Calculated properties

At the HSE06 ΔSCF on r²SCAN+rVV10 geometries level, an O atom (in a molecule with no bond to the surface; bonded to H and O; donating an H bond to O; one of 2 alike) of intact adsorbed H2O2 on amorphous SiO<sub>2</sub> bearing 4.1 OH groups per square nanometer (adsorbed at an areal density of 0.69/nm²) (remark: its lab check passed, but had no case like this; one small patch, and a learned potential made the glass; the surface is metastable, as it has a lower form; less sure, as electrons probably drifted into a level that the hole pulls down) shows an O 1s core-electron binding energy (CEBE) from the adsorbate-free substrate's vacuum level on a scale anchored to one measured line of 540.11 eV and an O 1s binding energy shift relative to the substrate peak of 1.94 eV. At the HSE06 ΔSCF on r²SCAN+rVV10 geometries level, an O atom (bonded to C and Si, and to Al of the surface) of intact adsorbed SiMe3(OMe) on bare (0001) surface of α-Al<sub>2</sub>O<sub>3</sub> (adsorbed at an areal density of 0.73/nm²) (remark: its lab check passed, but had no case like this; at best metastable, as a reacted form is lower) shows an O 1s core-electron binding energy (CEBE) from the adsorbate-free substrate's vacuum level on a scale anchored to one measured line of 538.84 eV and an O 1s binding energy shift relative to the substrate peak of 3.60 eV. At the HSE06 ΔSCF on r²SCAN+rVV10 geometries level, a surface O atom (bonded to 2 Hf; level with the adsorbate-free surface's top heavy atom) beside intact adsorbed pyridine on bare monoclinic HfO2(001) (coverage 0.95 per nm²) (remark: its lab check passed, but had no case like this; the surface is metastable, as it has a lower form; a bond of the surface opens) shows an O 1s core-electron binding energy (CEBE) from the adsorbate-free substrate's vacuum level on a scale anchored to one measured line of 534.86 eV and an O 1s binding energy shift relative to the substrate peak of -1.18 eV.